Simulation summary

When the etch step (*N)2(*NH)Zr(NH2) + HCl(g) → (*N)2(*NH)ZrCl + NH3(g) (HCl replacing NH2; Zr in place of the reacting Si atom; the site also has a dative bond to *NH) on β-Si3N4(0001) surface with 6.0 NH2 groups and 6.0 NH groups per nm² (in-plane cell area of 1.50 nm²) is calculated with transition-state theory on HSE06-D3(BJ)//r²SCAN+rVV10 (remark: r2SCAN+rVV10 missed its lab check on barriers; a barrierless path may exist; a higher saddle may lie on the way; the products lie above the transition state; the saddle covers only a later part of the step; the saddle may be that of another motion), the log10(k/s⁻¹) for barrier crossing from the start of the reaction path at 25 °C is 7.5, the log10(k/s⁻¹) for barrier crossing from the start of the reaction path at 250 °C is 9.8 and the log10(k/s⁻¹) for barrier crossing from the start of the reaction path at 600 °C is 11.1.
When a lone Ir ad-atom on Co(10-10) is calculated with transition-state theory on r²SCAN+rVV10 with RPBE's prefactor (remark: this method missed its lab check on barriers; the saddle is unconfirmed), the single-path hopping rate in the most favourable direction at 25 °C is 7.9e+09 s⁻¹, the single-path hopping rate in the most favourable direction at 100 °C is 2.5e+10 s⁻¹ and the single-path hopping rate in the most favourable direction at 250 °C is 9e+10 s⁻¹.